Computed values

Formula & Symmetry & Method & Result & measured \\
\hline
As & Imma & rev-vdW-DF2 & crystallographic density Dx 5.732 g/cm3; average nearest-neighbor distance 2.520 Å; a-axis length 3.763 Å; length of lattice vector b 5.513 Å; c-axis length 4.185 Å; avg. NN distance at the As site (3 neighbors) 2.609 Å & As (metallic (trigonal), R-3m): density = 5.75 g/cm³ \\
MgP2O6 & P-31m & HSE06 & crystallographic density Dx 3.915 g/cm3; average nearest-neighbor distance 1.736 Å; a-axis length 4.452 Å; c-axis length 4.503 Å; avg. NN distance at the P site (6 neighbors) 1.689 Å & MgP2O6 (amorphous): density = 2.43 g/cm³ (melt-quenched glass) \\
Au5Cu4Bi intermetallic & P3m1 & r2SCAN & crystallographic density Dx 13.89 g/cm3; average nearest-neighbor distance 2.620 Å; a-axis length 4.291 Å; c-axis length 10.86 Å; mean first-shell distance at the Cu site 2.691 Å & - \\
ordered VS1.5Se0.5 & P3m1 & r2SCAN+D3(BJ) & crystallographic density Dx 4.273 g/cm3; average nearest-neighbor distance 2.373 Å; a-axis length 3.210 Å; c-axis length 12.07 Å; avg. NN distance at the V site (6 neighbors) 2.385 Å & - \\
Rb2NbVS4 (rubidium niobium vanadium sulfide) & P-6m2 & PBEsol & crystallographic density Dx 4.659 g/cm3; average nearest-neighbor distance 2.628 Å; a-axis length 3.391 Å; c-axis length 15.86 Å; avg. NN distance at the Rb site (6 neighbors) 3.171 Å & - \\
Ti2S2TeSe & Pmc21 & r2SCAN+D3(BJ) & crystallographic density Dx 4.566 g/cm3; average nearest-neighbor distance 2.493 Å; a-axis length 3.465 Å; length of lattice vector b 6.105 Å; c-axis length 12.60 Å; avg. NN distance at the Ti site (6 neighbors) 2.538 Å & - \\
CaAl2S4 (calcium aluminum sulfide) & I422 & r2SCAN & crystallographic density Dx 2.396 g/cm3; average nearest-neighbor distance 2.371 Å; a-axis length 7.239 Å; c-axis length 5.878 Å; avg. NN distance at the Al site (4 neighbors) 2.254 Å & - \\
PdCoPt4 intermetallic & Pmmm & PBEsol & crystallographic density Dx 18.31 g/cm3; average nearest-neighbor distance 2.666 Å; a-axis length 2.720 Å; length of lattice vector b 3.834 Å; c-axis length 8.224 Å; avg. NN distance at the Pt site (12 neighbors) 2.725 Å & - \\
C9F5N & P-1 & HSE06+D3 & crystallographic density Dx 1.766 g/cm3; average nearest-neighbor distance 1.292 Å; a-axis length 4.638 Å; length of lattice vector b 9.370 Å; c-axis length 10.13 Å; mean first-shell distance at the F site 1.319 Å & - \\
Mo2SnS3Se3 & P3m1 & r2SCAN+rVV10 & crystallographic density Dx 5.667 g/cm3; average nearest-neighbor distance 2.522 Å; a-axis length 3.457 Å; c-axis length 18.22 Å; avg. NN distance at the Mo site (6 neighbors) 2.535 Å & - \\
Ni4Ag5Cu intermetallic & P4/mmm & r2SCAN & crystallographic density Dx 10.01 g/cm3; average nearest-neighbor distance 2.679 Å; a-axis length 2.732 Å; c-axis length 18.62 Å; avg. NN distance at the Ag site (12 neighbors) 2.699 Å & - \\
Ir2Ta intermetallic & Pnma & r2SCAN & crystallographic density Dx 20.47 g/cm3; average nearest-neighbor distance 2.702 Å; a-axis length 5.563 Å; length of lattice vector b 3.941 Å; c-axis length 8.367 Å; avg. NN distance at the Ta site (12 neighbors) 2.803 Å & - \\